1. interstitial carbon impurity at the Σ17 asymmetric grain boundary (1 -5 5)/(-7 -1 1) in body-centred cubic molybdenum, misorientation angle 61.9°, MLFF-screened site, rank 34 out of 64 counting from the most stable, areal solute concentration 0.71 atoms/nm²: RPBE (remark: not checked against measurements; may depend on the cell's size) energy of segregation from the most favorable bulk Mo site (negative for exothermic segregation) -0.65 eV
2. tetragonal TaP (space group I4_1md), substrate-free layer, 1.14 nm thick, parallel to the (001) plane, thickness: 8 atomic layers, termination: asymmetric (Ta on top), temperature: 300 K, transport axis: in-plane <100> with the higher conductance: PBEsol + non-self-consistent spin-orbit coupling on rescaled r2SCAN geometries (remark: not checked against measurements; functionals differ widely on its moments) width-normalized ballistic conductance at ΔE_F = -0.2 eV 7.80 G₀/nm, width-normalized ballistic conductance at ΔE_F = -0.1 eV 9.28 G₀/nm, width-normalized ballistic conductance at ΔE_F = +0.1 eV 8.55 G₀/nm, width-normalized ballistic conductance at ΔE_F = +0.2 eV 7.00 G₀/nm